Computed values

compound; system; theory; remark; result
gaseous AlH3(CO); name: carbonyltrihydridoaluminium; B2GP-PLYP-D3(BJ)//ωB97X-D3(BJ); not checked against measurements; "vertical ionization energy 10.76 eV; adiabatic ionization energy (the cation is in loosely held pieces) 8.86 eV; adiabatic electron affinity 0.64 eV; anion vertical detachment energy 1.57 eV"
gaseous InCl2(OH); name: dichloro(hydroxo)indium; r²SCAN-D4//ωB97X-D3(BJ); not checked against measurements; "vertical ionization energy 10.88 eV; adiabatic ionization energy 10.52 eV; vertical electron affinity 0.94 eV; adiabatic electron affinity 2.20 eV; anion vertical detachment energy 3.18 eV"
gaseous WO2F; name: fluorodioxotungsten; PBE0-D3(BJ)//ωB97X-D3(BJ); not checked against measurements; "vertical ionization energy 10.42 eV; adiabatic ionization energy 9.80 eV; vertical electron affinity 2.29 eV; adiabatic electron affinity 2.42 eV; anion vertical detachment energy 2.56 eV"
gaseous AsH2(SMe); name: (methanethiolato)arsine; CCSD(T)//ωB97X-D3(BJ); not checked against measurements; "vertical ionization energy 9.09 eV; adiabatic ionization energy 8.66 eV; adiabatic electron affinity 0.07 eV; anion vertical detachment energy 1.07 eV"
gaseous Se(OEt)2; name: diethoxoselenium; PBE0-D3(BJ)//ωB97X-D3(BJ); not checked against measurements; "vertical ionization energy 8.35 eV; adiabatic ionization energy 7.90 eV; adiabatic electron affinity 0.89 eV; anion vertical detachment energy 2.63 eV"
gaseous C5F12; name: perfluoropentane; ωB97M-V//ωB97X-D3(BJ); probably too low, as the hole spreads too widely; vertical ionization energy 12.63 eV
gaseous GaMe2(iBu); name: isobutyldimethylgallium; ωB97M-V//ωB97X-D3(BJ); -; vertical ionization energy 9.01 eV
gaseous GaCl2(NHtBu); name: (tert-butylamido)dichlorogallium; ωB97M-V//ωB97X-D3(BJ); -; vertical ionization energy 9.15 eV
gaseous VEtCl3; name: trichloro(ethyl)vanadium; B2GP-PLYP-D3(BJ)//ωB97X-D3(BJ); "not checked against measurements; spin-contaminated"; "vertical ionization energy 8.05 eV; adiabatic ionization energy 7.85 eV; vertical electron affinity 2.80 eV; adiabatic electron affinity 3.29 eV; anion vertical detachment energy 3.96 eV"
gaseous Bi(NH2); name: amidobismuth; PBE0-D3(BJ)//ωB97X-D3(BJ); not checked against measurements; "vertical ionization energy 7.49 eV; adiabatic ionization energy 7.36 eV; vertical electron affinity 0.84 eV; adiabatic electron affinity 0.95 eV; anion vertical detachment energy 0.96 eV"
gaseous Mo(allyl)(CO); name: (allyl)(carbonyl)molybdenum; B2GP-PLYP-D3(BJ)//ωB97X-D3(BJ); "not checked against measurements; a ground state's spin is unsure; spin-contaminated"; "vertical ionization energy 6.83 eV; adiabatic ionization energy 6.66 eV; vertical electron affinity 0.84 eV; adiabatic electron affinity 0.91 eV; anion vertical detachment energy 0.89 eV"
gaseous SiF3(NCO); name: trifluoro(isocyanato)silane; r²SCAN-D4//ωB97X-D3(BJ); not checked against measurements; "vertical ionization energy 12.16 eV; adiabatic ionization energy 11.70 eV; adiabatic electron affinity 0.32 eV; anion vertical detachment energy 2.16 eV"
gaseous Ir(acac)(chd); name: (acetylacetonato)(1,3-cyclohexadiene)iridium; r²SCAN-D4//ωB97X-D3(BJ); not checked against measurements; "vertical ionization energy 6.98 eV; adiabatic ionization energy 6.78 eV; adiabatic electron affinity 0.29 eV; anion vertical detachment energy 0.44 eV"
gaseous BH3(PMe3); name: trihydrido(trimethylphosphine)boron; PBE0-D3(BJ)//ωB97X-D3(BJ); not checked against measurements; "vertical ionization energy 9.77 eV; adiabatic ionization energy 8.55 eV"
gaseous IrCl3Br; name: bromotrichloroiridium; ωB97M-V//ωB97X-D3(BJ); "not checked against measurements; a ground state's spin is unsure"; "vertical ionization energy 10.36 eV; adiabatic ionization energy 9.24 eV; vertical electron affinity 4.54 eV; adiabatic electron affinity 4.79 eV"
gaseous In(NCO); name: (isocyanato)indium; B2GP-PLYP-D3(BJ)//ωB97X-D3(BJ); not checked against measurements; "vertical ionization energy 9.70 eV; adiabatic ionization energy 9.42 eV; vertical electron affinity 0.47 eV; adiabatic electron affinity 0.59 eV; anion vertical detachment energy 0.68 eV"
gaseous Rh(MeCp)(C4H6); name: (butadiene)(methylcyclopentadienyl)rhodium; B2GP-PLYP-D3(BJ)//ωB97X-D3(BJ); not checked against measurements; "vertical ionization energy 7.17 eV; adiabatic ionization energy 6.72 eV"
gaseous GeH2(NMe2)2; name: bis(dimethylamino)germane; PBE0-D3(BJ)//ωB97X-D3(BJ); not checked against measurements; "vertical ionization energy 7.70 eV; adiabatic ionization energy 7.28 eV"
gaseous MoO(NH2); name: amidooxomolybdenum; r²SCAN-D4//ωB97X-D3(BJ); not checked against measurements; "vertical ionization energy 7.82 eV; adiabatic ionization energy 7.72 eV; vertical electron affinity 0.59 eV; adiabatic electron affinity 0.65 eV; anion vertical detachment energy 0.63 eV"
gaseous PH2(OSiMe3); name: (trimethylsiloxy)phosphine; r²SCAN-D4//ωB97X-D3(BJ); not checked against measurements; "vertical ionization energy 9.03 eV; adiabatic ionization energy 8.10 eV"
gaseous SeMe(NHMe); name: methyl(methylamido)selenium; r²SCAN-D4//ωB97X-D3(BJ); not checked against measurements; "vertical ionization energy 8.34 eV; adiabatic ionization energy 7.33 eV"
gaseous WOCl4(PMe3); name: tetrachlorooxo(trimethylphosphine)tungsten; B2GP-PLYP-D3(BJ)//ωB97X-D3(BJ); not checked against measurements; "vertical ionization energy 9.61 eV; adiabatic ionization energy (the cation is in loosely held pieces) 8.52 eV; vertical electron affinity 2.67 eV; adiabatic electron affinity 3.09 eV; anion vertical detachment energy 3.35 eV"
gaseous HfH2; name: hafnium dihydride; ωB97M-V//ωB97X-D3(BJ); "not checked against measurements; spin-contaminated"; "vertical ionization energy 7.31 eV; adiabatic ionization energy 7.07 eV; vertical electron affinity 0.43 eV; adiabatic electron affinity 0.54 eV; anion vertical detachment energy 0.63 eV"
gaseous AlH(SiMe3); name: hydrido(trimethylsilyl)aluminium; r²SCAN-D4//ωB97X-D3(BJ); not checked against measurements; "vertical ionization energy 6.89 eV; adiabatic ionization energy 6.17 eV; vertical electron affinity 0.79 eV; adiabatic electron affinity 1.08 eV; anion vertical detachment energy 1.44 eV"